First-principles data

Compound, Theory, Computed G₀W₀ gap [eV]
pyrite-type CdSe2, G0W0@r2SCAN, 1.63
double perovskite TaInBa2O6, G0W0@r2SCAN, 6.38